crystal & case & method & remark & result \\
\hline
gaseous CH4 & - & ωB97X-D3(BJ) & - & μ_tot 0.00 D \\
gaseous iPrCp⁺ & singlet, rearranged, cation of: isopropylcyclopentadienyl radical & ωB97X-D3(BJ) & - & shortest C–H distance 1.091 angstrom; shortest C-C distance 1.395 Å \\
m-HfO₂ (1̄01) slab in vacuum (P21/c, 12 cation layers) & bare & r²SCAN+rVV10 & not checked against measurements & average bond length in cation layer 1 from the surface (averaged over both surfaces) 2.064 angstrom; average bond length in cation layer 2 from the surface (averaged over both surfaces) 2.122 angstrom; average bond length in cation layer 3 from the surface (averaged over both surfaces) 2.130 angstrom; average bond length in cation layer 4 from the surface (averaged over both surfaces) 2.126 angstrom; average bond length in cation layer 5 from the surface (averaged over both surfaces) 2.126 angstrom; average bond length in cation layer 6 from the surface (averaged over both surfaces) 2.126 angstrom \\
a free-standing (001) film of 7 cation layers cut from tetragonal (P42/nmc) Hf0.5Zr0.5O2 & indexed on a 3.6 × 3.6 × 5.2 Å cell, Hf and Zr in alternate planes, bare & r²SCAN+rVV10 & not checked against measurements; the k-mesh can miss a band edge & electron affinity from the bulk CBM, averaged over both surfaces 3.44 eV \\
α-cristobalite SiO₂(101) with 4.9 single Si-OH groups per nm² & reaction O-SiH(NMe2)2* + H → O-Si(NMe2)2* + H2 (hydrogen abstraction by a radical; following O-H* + SiH(NMe2)3 → O-SiH(NMe2)2* + HNMe2; the grafted Si is bonded to one O of the surface), 1.63 nm² cell & ωB97M-V//r²SCAN+rVV10 & not checked against measurements & adsorption energy before reaction, E(adsorbed) − E(separated) 0.15 eV; reaction energy from separated reactants to separated products -0.32 eV; reaction energy from separated reactants to adsorbed products, before desorption -0.36 eV; product desorption energy 0.04 eV \\
cyclo[CCCHCHCH] adsorbed on Mo(110) precovered with 10.7 O per nm² & 1.12 nm² cell & RPBE//rev-vdW-DF2 & the same calculation in rev-vdW-DF2 missed its lab check on clean surfaces; the layer has a lower arrangement that the search missed & formation energy relative to CH₄(g) and H₂(g) 6.62 eV; adsorption energy penalty vs. the clean surface (positive = weaker binding) 0.91 eV \\
a single Ta adatom on bare TiN(100) & unreacted with the surface & r²SCAN+rVV10 & this method missed its lab check & E_bind vs. free atom (> 0 if bound) 4.18 eV \\
hydroxylated wurtzite ZnO(0001) surface at a bridging OH coverage of 5.6 nm⁻² & band of the bend of OH bonded to three Zn (the higher in wavenumber of 2 such; 2 modes per cell) at the reacting site before the step O-H* + SiMe3(NMe2) → O-SiMe3* + HNMe2, 1.1 nm² cell & DFT (PBEsol) & such values missed their lab check in r2SCAN+rVV10; the slab has an unscreened polarization field & ω_harm (intensity-weighted mean) 577 1/cm \\
α-alumina & aluminum-site germanium (Ge_Al), charge -2, spin 1/2, about C3 symmetry, nucleus: Ge with 3 O at 2.05 Å, part of the defect and with the most spin & r²SCAN on HSE06 geometries & this charge is never the stable one; the isotropic part lacks core polarization & isotropic hyperfine coupling A_iso of the ⁷³Ge nucleus 44.0 MHz; ⁷³Ge dipolar hyperfine constant T (A∥ = a_iso + 2T) -44.5 MHz \\
RuCp2 adsorbed on bare Cu(100) & coverage 0.99 per nm², intact & r²SCAN+rVV10 & - & net charge of the adsorbed species by Bader partitioning 0.01 e; work function shift upon adsorption -1.06 eV \\
amorphous Ga-Zn-O with Ga:Zn = 1:1 & O atom (bonded to 4 Ga; 3.07 Å from the defect) at an O vacancy (charge 0; the missing O was bonded to 1 Ga and 2 Zn; nearest metals Ga at 1.4 Å, Zn at 1.6 Å, Zn at 2.2 Å, Ga at 3.1 Å and Ga at 3.5 Å) & LAK on r²SCAN geometries & such values missed their lab check; a learned potential made the glass & C_Q (e²qQ/h) of ¹⁷O 2.91 MHz \\
amorphous InGaZnO4 of low density (5.53 g/cm³) & O atom (bonded to 3 Ga; 2.87 Å from the defect) at interstitial H (charge -1; as a hydroxyl; nearest metals Zn at 2.4 Å, Zn at 2.4 Å, Ga at 2.5 Å, In at 2.9 Å and Ga at 2.9 Å) & DFT (r2SCAN) & such values missed their lab check; a learned potential made the glass; metals trap two of the electrons, and in HSE06 such forms are almost never as stable as charge +1; includes a lasting rearrangement of the glass & C_Q (e²qQ/h) of ¹⁷O 5.72 MHz; electric-field-gradient (EFG) asymmetry η 0.21 \\
bare Ru(0001) & reaction Ru(dmbd)(CO)3 → Ru(dmbd)(CO)2* + CO* (Ru(dmbd)(CO)3 = tricarbonyl(2,3-dimethylbutadiene)ruthenium) at a full inhibitor layer of acetylacetone (enol) (bound by Hacac → C5H7O2* + ½ H2; 2.5 per nm²), 1.57 nm² cell, gas at 10 Pa & transition-state theory on optB88-vdW//r²SCAN+rVV10 & not checked against measurements; from a constrained structure, not a true saddle; the inhibitors move aside, over an unknown barrier; the top may be a constrained point on the way into the layer; with estimated vibrations & log10(k/s⁻¹) from the adsorbed state at 250 °C -4.8 \\
gaseous CoCp(CO)2 & name: dicarbonyl(cyclopentadienyl)cobalt & ωB97M-V//ωB97X-D3(BJ) & - & proportion of Co 3d character in the vertically ionised molecular orbital 59 %; proportion of C 2p character in the vertically ionised molecular orbital 28 %; proportion of O 2p character in the vertically ionised molecular orbital 10 %; r_rms (ionized orbital, vertical ionization) 1.5 angstrom \\
a shorted capacitor of wurtzite GaN (0001) between Ir(111) electrodes & 8 cation planes thick, fcc Ir strained to fit the film, abrupt single-domain model, planes counted from the interface that the polarization points away from & r²SCAN+rVV10 & not checked against measurements & avg. cation Bader charge, cation plane no. 7 1.61 e; avg. cation Bader charge, cation plane no. 8 1.40 e \\
wurtzite AlN with 8.33% Ca and 8.33% Zr on the cation sublattice & (0001) film at -1% biaxial strain, one quasi-random Al40Ca4Zr4N48 cell & DFT (LDA) & not checked against measurements & unit-cell parameter a 3.157 angstrom; c lattice parameter 5.047 angstrom \\
MeCp adsorbed on Rh(111) & - & RPBE//rev-vdW-DF2 & the same calculation in rev-vdW-DF2 missed its lab check & formation energy relative to CH₄(g) and H₂(g) 6.35 eV \\
Cu adatom at a close-packed W(110) step & - & r²SCAN+rVV10 & this method missed its lab check on metal adatoms; the slab's magnetism may be an artefact & adatom adsorption energy at the lower step edge, referenced to the isolated atom (negative if bound) -4.429 eV \\
vapor-phase Fe(CO)₂(NO)₂ splitting into neutral Fe(CO)₂(NO) and NO fragments & - & B2GP-PLYP-D3(BJ)//ωB97X-D3(BJ) & not checked against measurements & energy required to break the bond at T = 0 K 1.41 eV \\
Si (silicon) & substitutional iron atom (Fe_Si), net spin 3 μB at charge +1 and 4 μB at charge 0 & HISS & a lower electronic state was found; the spin is unsure; such values missed their lab check & vertical optical emission energy, conduction band to defect, charge +1 before capture 1.17 eV; E_abs for electron photoemission to the conduction band from q = 0 (vertical) 1.34 eV; vertical optical emission energy, defect to valence band, charge 0 before capture 0.08 eV; vertical photoionisation energy for hole release from charge state +1 0.25 eV \\
AlBr₂Cl on Al/Sc-terminated Al₃Sc(111) & - & rev-vdW-DF2 & - & ΔE_ZPE,ads 0 eV; net charge of the adsorbed species by Bader analysis -1.02 e; ΔΦ_ads at an area of 1.16 nm² per adsorbate 0.58 eV; harmonic ν_max of the adsorbate 484 1/cm \\
the reaction Ta(NH3)F* → Ta(NH2)(HF)* on N-terminated ε-TaN(10-11) & - & optB88-vdW//rev-vdW-DF2 & the same calculation in rev-vdW-DF2 missed its lab check & forward barrier Ea,fwd, referenced to the adsorbed reactant 2.10 eV \\
an adlayer of iPr-dad on Co/Si-terminated CoSi2(110) & 1.62 nm² cell, iPr-dad: 1,4-diisopropyl-1,4-diazabutadiene & r²SCAN+rVV10//rev-vdW-DF2 & not checked against measurements; a forced packing, past saturation & mean adsorption energy (per adsorbate, negative for favorable adsorption) at a surface density of 3.1 nm⁻² -1.04 eV \\
HBr-mediated Ta–O bond scission in the Ta₂O₅ model cluster TaO(OH)₂-OTaO(OH)₂ in water & 3 further explicit waters, etchant at 1 mol/L, its parts already together, a path on which the metal first binds the new group & PBE0-D3(BJ)/SMD//B3LYP-D4 & this method missed its lab check; the metal has fewer neighbors than in many solids, so may react far more easily than its film; the metal may hold too few waters; ωB97M-V's barriers on metals are below measured ones; forms with a further bridge, which can be much lower, were left out & overall free-energy barrier ΔG‡ (25 °C, largest climb from the reactants or any earlier minimum, even an off-pathway one) 56.2 kJ/mol; log10 of the Eyring rate constant per bond (s⁻¹) at 25 °C and 1 M preassociated etchant 2.9 \\
abstraction reaction WF₆ + SiH₃ → WF₅ + SiH₃F in the gas phase & - & PW6B95-D3(BJ)//ωB97X-D3(BJ) & the same calculation in ωB97M-V missed its lab check on activation energies; strong spin-orbit coupling is left out & doublet TS enthalpy relative to isolated reactants (T = 298 K) 14.8 kJ/mol \\
amorphous In-Ga-Zn-O (In:Ga:Zn = 10:1:1) & O atom (bonded to 3 In at 2.08 to 2.20 Å), defect-free, quenched sample 1 & HSE06 on r²SCAN geometries & such values missed their lab check; a learned potential made the glass; the sign means little, as η is near 1 & C_Q (e²qQ/h) of ¹⁷O 6.36 MHz \\
aqueous cleavage of the Si-N bond of Si(OH)2-NH in the ring Si(OH)2NH(SiH2NH)2 (a cluster model of silicon nitride) by F⁻ & 3 further explicit waters, etchant at 1 mol/L, associative path & LC-ωPBE-D3(BJ)/SMD//B3LYP-D4 & this method missed its lab check & Gibbs free energy of association of the separated reactants into the reactant complex at 25 °C 29.7 kJ/mol; free energy of the Si–F bond-forming transition state TS1 relative to the isolated reactants at 25 °C 51.8 kJ/mol; free-energy difference at 25 °C (first intermediate, an adduct, minus separated reactants) 52.1 kJ/mol; Gibbs free energy of the second transition state (H transfer) relative to the separated reactants at 25 °C 72.5 kJ/mol; Gibbs free energy of the second intermediate (adduct) relative to the separated reactants at 25 °C 65.6 kJ/mol; relative Gibbs energy of the post-reaction complex (25 °C, separated reactants as zero) -2.0 kJ/mol \\
amorphous indium gallium zinc oxide (In:Ga:Zn = 1:1:2 in atomic ratio) with interstitial oxygen & at a site where it rests at charge 0 as a peroxide ion, with O bonded to In at 2.17 Å, Zn at 2.25 Å, In at 2.31 Å, and O bonded to Zn at 1.95 Å, In at 2.12 Å, Fermi level at the conduction band minimum, against ½O2 & HISS & a learned potential made the glass; not checked against measurements, and a related check on crystals missed; one site in one model & formation energy in charge state 0 0.94 eV; formation energy in charge state -2 -2.38 eV \\
B-niobium pentoxide & oxygen-site chlorine (Cl_O), on the 8f site with 2 Nb neighbours at a mean 1.94 Å, with the pure elements as reservoirs & rev-vdW-DF2 with HSE06 band edges & not converged with the cell's size; not checked against measurements & formation energy with the Fermi level at midgap 1.59 eV; ground-state defect charge for EF − EV = Eg/2 1 e \\
methyl-terminated OSG (SiCOH) with Me/Si ≈ 0.33 (Si₃₀C₁₀O₅₅H₃₀ cell) & one N2 molecule, at one cell's bottleneck, centred 1.34 Å from the nearest atom of the undisturbed glass, closest contact N to H 2.47 Å & r²SCAN on r²SCAN+rVV10 geometries & not checked against measurements; the glass is a bond-switching model; a structure isn't fully relaxed & diffusion barrier (highest point on the lowest-barrier path through the glass, relative to the lowest-energy site) 0.77 eV \\
gas-phase dissociative ionization e⁻ + GeMe(OH) → Ge(OH)⁺ + CH3 + 2 e⁻ & - & r²SCAN-D4//ωB97X-D3(BJ) & not checked against measurements & reaction threshold energy from thermochemistry at 0 K 9.57 eV \\
free pair of neutral potassium and cobalt atoms & lowest electronic state found, head-on collision, by centre-of-mass energy & scalar-relativistic r²SCAN & not checked against measurements & minimum internuclear distance at a collision energy of 300 eV 0.692 angstrom; minimum internuclear distance at a collision energy of 1000 eV 0.4968 angstrom; minimum internuclear distance at a collision energy of 3000 eV 0.3316 angstrom \\